RPBE on r²SCAN geometries predicts that Ag on Cu's site at the intrinsic stacking fault on (111) in Cu (space group Fm-3m) (remark: not checked against measurements) has an E$_{seg}$ at the site nearest the fault plane, negative for binding of -0.013 eV.
PBEsol on rescaled r²SCAN geometries (VASP) predicts that Zr on Ru's site at the intrinsic stacking fault on (111) in Ru (space group Fm-3m) (remark: not checked against measurements) has an E$_{seg}$ at the site nearest the fault plane, negative for binding of 0.455 eV and a segregation energy at the lowest-energy site near the fault (negative = bound) of -0.089 eV.
HSE06 on r²SCAN geometries gives As on C's site at the antiphase boundary on (110) in SiC (space group F-43m) (after sliding sideways from the ideal structure, charge +1) (remark: not checked against measurements; the reference site may not be converged) an E$_{seg}$ at the site nearest the fault plane, negative for binding of -1.458 eV.